DFT results

With r²SCAN on HSE06 geometries, we obtain for Mn on Ga's site next to interstitial N in wurtzite GaN (P63mc) (charge -1, spin 2, about Cs symmetry, nucleus: Ga with 4 N at 1.89 to 1.96 Å, 3.21 Å from the atom with the most spin, mean of 2 alike) an e²qQ/h for ⁶⁹Ga of -13.7 MHz and a local spin population from Voronoi analysis of 0.008 electrons.